(101)-oriented α-cristobalite SiO2 with a single-silanol surface concentration of 4.9 × 10¹⁴ cm⁻², surface O atom (bonded to Si, and to W of the adsorbate; 0.4 Å below the adsorbate-free surface's top heavy atom) beside the adsorbed product of the step O-H* + W(NtBu)2(NMe2)2 → O-W(NtBu)2(NMe2)* + HNMe2, surface coverage 0.61 nm⁻² | r²SCAN ΔSCF on r²SCAN+rVV10 geometries (remark: its lab check passed, but had no case like this; the product may have lower forms) | E_B(O 1s) (adsorbate-free surface E_vac = 0, calibrated to one experimental line): 536.93 eV | ΔBE(O 1s) vs. the substrate peak: -1.04 eV | ΔBE_initial(O 1s) vs. substrate peak: -0.16 eV | final-state term of ΔE_B(O 1s) relative to the substrate peak: -0.88 eV